Simulation summary

We ran rev-vdW-DF2 on the reaction Hf(N(CH3)2)4(NH2)* + H* → Hf(N(CH3)2)3(NH2)* + HN(CH3)2* on Hf/N-terminated HfN(100) (remark: a much lower path may exist) and found that its Hf–N distance in the transition state, breaking bond is 3.39 Å, its forming N-H bond distance at the TS is 1.45 Å, its ν_imag of the transition state (magnitude, slab frozen) is 717 1/cm, its Bader charge on the adsorbate in the transition state (net) is -0.75 e and its ZPE(TS) − ZPE(reactant state) is -0.01 eV.